First-principles data

crystal	symmetry	functional	bulk modulus [GPa]
PdPtNi2	P4/mmm, no. 123	EAM (force field)	198
half-Heusler PbPtZr	-	DFT (LDA)	145
MgCu2SiO4	C2/m, no. 12	PBE0	159
CuNiMo	P-6m2, no. 187	DFT-HSE06	232
Al3PtRu2	Cmmm, no. 65	PET-OMAD-S (machine-learned potential)	201
SnPtO4	Cmmm	MACE-MPA-0 (machine-learned potential)	174
AlZn2Ca2	Immm, no. 71	DFT-HSE06	43
BaAs2Sb	C2/m, no. 12	MACE-MPA-0 (machine-learned potential)	32